When the zirconia(210) (polar orthorhombic hafnia structure)–CuZn(110) interface is calculated with r2SCAN+rVV10 with HSE06 band edges, the electron barrier height is 1.91 eV. We ran r2SCAN on B in place of Si at the interface of CoSi2(001) on Si(001), with half a plane of Co (1.69×10¹⁴ per cm²) (remark: another sort of site lies lower; the Fermi level reaches a band edge; an idealized interface; this method failed its lab check) and found that its n-type Schottky barrier Φ_Bn is 0.80 eV and its p-type Schottky barrier height is -0.02 eV. We ran r2SCAN+rVV10 with HSE06 band edges on P6/mmm SrAg5(10-10) on P-31m BaSb2O6(11-20) (remark: this method failed a lab check: a barrier's change between two metals on one substrate) and found that its electron barrier height is 1.42 eV and its hole barrier height is 3.44 eV. We ran r2SCAN with hybrid band edges on amorphous Y0.7Hf0.3O1.65 on top of single-layer molybdenum diselenide (remark: a learned potential made the glass; this method failed its lab check) and found that its conduction-band offset ΔE_c (Y0.7Hf0.3O1.65 relative to MoSe2) is 2.938 eV and its valence-band offset ΔE_v (hole barrier) is 1.156 eV.